Crystal  Space group  System  Theory  Result  experimental value
W4Ge3  P21/m  -  r2SCAN meta-GGA  density 12.04 g/cm³; signed distance to the hull of all other phases (positive above) 139 meV atom⁻¹; cohesive energy (E$_{coh}$) 6.08 eV atom⁻¹; density of states at the Fermi level 0.34 per eV per atom  -
La2Fe2GeSi3  Amm2  -  r2SCAN meta-GGA  density 5.93 g/cm³; cohesive energy (E$_{coh}$) 4.94 eV atom⁻¹; density of states at the Fermi level 0.367 per eV per atom  -
ScMnO$_3$  Cc, No. 9  -  r2SCAN+U  density 4.48 g/cm³  ScMnO3 (hexagonal, LuMnO3 type, P63cm): density = 4.48 g/cm³ (X-ray)
La$_2$Sr$_3$As$_4$  Pnma, No. 62  -  r2SCAN meta-GGA  density 4.83 g/cm³; signed distance to the hull of all other phases (positive above) 98 meV atom⁻¹; cohesive energy (E$_{coh}$) 4.22 eV atom⁻¹  -
RuSiO$_4$  P1, No. 1  -  r2SCAN meta-GGA  density 4.73 g/cm³; signed distance to the hull of all other phases (positive above) 52 meV atom⁻¹; cohesive energy (E$_{coh}$) 5.78 eV atom⁻¹; density of states at the Fermi level 0.15 per eV per atom  -
BAsF$_6$  P-1, No. 2  -  r2SCAN+rVV10  density 3.20 g/cm³; signed distance to the hull of all other phases (positive above) 17 meV atom⁻¹; cohesive energy (E$_{coh}$) 4.47 eV atom⁻¹  -
Ag4RuO5  P-1  -  r2SCAN meta-GGA  density 7.40 g/cm³; cohesive energy (E$_{coh}$) 3.66 eV atom⁻¹  -
CuTi$_5$  Fd-3m, No. 227  -  DFT-LDA  density 5.45 g/cm³; signed distance to the hull of all other phases (positive above) 150 meV atom⁻¹; density of states at the Fermi level 1.71 per eV per atom  -
VTi$_3$O$_5$  Cm, No. 8  -  r2SCAN meta-GGA  density 5.02 g/cm³; signed distance to the hull of all other phases (positive above) 61 meV atom⁻¹; cohesive energy (E$_{coh}$) 6.50 eV atom⁻¹; density of states at the Fermi level 0.27 per eV per atom  -
CuWSi$_2$  P4/mmm, No. 123  -  r2SCAN meta-GGA  density 9.51 g/cm³; signed distance to the hull of all other phases (positive above) 307 meV atom⁻¹; cohesive energy (E$_{coh}$) 5.23 eV atom⁻¹; density of states at the Fermi level 0.42 per eV per atom  -
BiY$_2$SrSe$_6$  Pc, No. 7  -  r2SCAN meta-GGA  density 5.58 g/cm³; signed distance to the hull of all other phases (positive above) 13 meV atom⁻¹; cohesive energy (E$_{coh}$) 4.43 eV atom⁻¹  -
Al$_3$CoFe  P4mm, No. 99  -  r2SCAN meta-GGA  density 5.38 g/cm³; signed distance to the hull of all other phases (positive above) 22 meV atom⁻¹; cohesive energy (E$_{coh}$) 4.38 eV atom⁻¹; density of states at the Fermi level 0.18 per eV per atom  -
CrTiSi$_2$  Pnma, No. 62  -  r2SCAN meta-GGA  density 4.88 g/cm³; signed distance to the hull of all other phases (positive above) 62 meV atom⁻¹; cohesive energy (E$_{coh}$) 4.86 eV atom⁻¹; density of states at the Fermi level 0.48 per eV per atom  -
Fe$_2$Ta$_3$Si  C2/m, No. 12  -  r2SCAN meta-GGA  density 13.07 g/cm³; signed distance to the hull of all other phases (positive above) 20 meV atom⁻¹; cohesive energy (E$_{coh}$) 6.65 eV atom⁻¹; density of states at the Fermi level 0.51 per eV per atom  -
Fe4PS3  P4mm  -  r2SCAN meta-GGA  density 3.77 g/cm³; cohesive energy (E$_{coh}$) 4.25 eV atom⁻¹; density of states at the Fermi level 0.459 per eV per atom  -
Ge$_2$WO$_5$  P-1, No. 2  -  r2SCAN meta-GGA  density 7.22 g/cm³; signed distance to the hull of all other phases (positive above) 80 meV atom⁻¹; cohesive energy (E$_{coh}$) 5.51 eV atom⁻¹  -
Sn$_2$Y  Cmcm, No. 63  -  r2SCAN meta-GGA  density 6.85 g/cm³; signed distance to the hull of all other phases (positive above) -20 meV atom⁻¹; cohesive energy (E$_{coh}$) 4.19 eV atom⁻¹; density of states at the Fermi level 0.39 per eV per atom  -
YThFe4B4  P4/mmm  no spin  r2SCAN meta-GGA  density 7.75 g/cm³; cohesive energy (E$_{coh}$) 5.60 eV atom⁻¹; density of states at the Fermi level 0.894 per eV per atom  -
Ti2O3  C2/m  -  r2SCAN+U  density 4.30 g/cm³  Ti2O3 (corundum type, R-3c): density = 4486 kg/m³
GST (Ge$_2$Sb$_2$Te$_5$)  P3m1, No. 156  -  r2SCAN+D4  density 6.19 g/cm³; signed distance to the hull of all other phases (positive above) 22 meV atom⁻¹  Ge2Sb2Te5 (trigonal, P-3m1): density = 6.35 g/cm³ (single crystal, X-ray density)
Ga$_5$Ca$_4$As  R-3m, No. 166  -  r2SCAN meta-GGA  density 3.66 g/cm³; signed distance to the hull of all other phases (positive above) 225 meV atom⁻¹; cohesive energy (E$_{coh}$) 3.11 eV atom⁻¹; density of states at the Fermi level 0.32 per eV per atom  -
Os2TiGe  Fm-3m  -  r2SCAN meta-GGA  density 14.77 g/cm³; signed distance to the hull of all other phases (positive above) 3 meV atom⁻¹; cohesive energy (E$_{coh}$) 6.63 eV atom⁻¹; density of states at the Fermi level 0.01 per eV per atom  -
Sr$_2$LiBrO$_6$  Fm-3m, No. 225  -  r2SCAN meta-GGA  density 5.14 g/cm³; signed distance to the hull of all other phases (positive above) 16 meV atom⁻¹; cohesive energy (E$_{coh}$) 3.96 eV atom⁻¹  -
Sn$_3$PtO$_5$  Pc, No. 7  -  r2SCAN+rVV10  density 8.40 g/cm³; cohesive energy (E$_{coh}$) 4.91 eV atom⁻¹; density of states at the Fermi level 0.118 per eV per atom  -
Mg3ZrO5  C2/m  no spin  r2SCAN meta-GGA  density 4.09 g/cm³; cohesive energy (E$_{coh}$) 5.88 eV atom⁻¹  -
Ta$_2$BaSe$_2$S$_2$  Pmm2, No. 25  -  r2SCAN+rVV10  density 7.44 g/cm³; signed distance to the hull of all other phases (positive above) 31 meV atom⁻¹; cohesive energy (E$_{coh}$) 5.83 eV atom⁻¹  -
Li$_5$N  C2/c, No. 15  -  r2SCAN meta-GGA  density 0.99 g/cm³; signed distance to the hull of all other phases (positive above) 14 meV atom⁻¹; cohesive energy (E$_{coh}$) 2.40 eV atom⁻¹; density of states at the Fermi level 0.21 per eV per atom  -
CaSnC$_2$O$_6$  P-1, No. 2  -  r2SCAN meta-GGA  density 3.54 g/cm³; signed distance to the hull of all other phases (positive above) 100 meV atom⁻¹; cohesive energy (E$_{coh}$) 5.64 eV atom⁻¹  -
YCo(BO3)2  P2/c  -  r2SCAN+U  density 4.25 g/cm³; signed distance to the hull of all other phases (positive above) 224 meV atom⁻¹  -
Ba2AuBi  Fm-3m  -  r2SCAN+rVV10  density 7.97 g/cm³; signed distance to the hull of all other phases (positive above) 24 meV atom⁻¹; cohesive energy (E$_{coh}$) 3.73 eV atom⁻¹  -
tavorite lithium vanadium fluorophosphate  -  -  r2SCAN+U  density 3.27 g/cm³; signed distance to the hull of all other phases (positive above) -14 meV atom⁻¹  -
NbVS4  Pmma  -  r2SCAN+rVV10  density 4.00 g/cm³; signed distance to the hull of all other phases (positive above) 40 meV atom⁻¹; cohesive energy (E$_{coh}$) 5.13 eV atom⁻¹  -